formula & case & functional & remark & result \\
\hline
hydroxylated α-cristobalite SiO$_{2}$(101) with 4.9 single silanols per nm² & etch step (*NH)2(*O)SiF + H(g) → (*NH)(*O)SiHF + *NH• (H• breaking the Si-N back bond, from the Si side; NH in place of two of the site's O neighbours), 1.63 nm² surface cell & rev-vdW-DF2//r²SCAN+rVV10 & r2SCAN+rVV10 missed its lab check on barriers; semilocal DFT tends to lower or remove radicals' barriers & intrinsic barrier from the adsorbed state 1.18 eV; TS energy relative to separated reactants 1.10 eV; overall barrier (largest rise from any state to a later one) 1.18 eV \\
Si(111) surface with each topmost Si atom bonded to one H atom & etch step (*Si)GeHF2 + HCl(g) → *SiH + GeHClF2(g) (HCl breaking the last Ge-Si back bond), 1.15 nm² surface cell & HSE06-D3(BJ)//r²SCAN+rVV10 with a CCSD(T) cluster correction & r2SCAN+rVV10 missed its lab check on barriers & ΔE‡ relative to the adsorbed reactants 2.07 eV; barrier height relative to the separated reactants 1.82 eV; energy barrier for the back reaction from the adsorbed product complex 2.16 eV \\